We ran vdW-DF3-opt2 on BaCF [C2/m, monoclinic] and found that its formation enthalpy is -2.01 eV/atom.
When Zn2HgSe3 [Imm2, orthorhombic] is calculated with PET-OMAD-S+D3(BJ) (machine-learned potential), the K_0 is 63 GPa.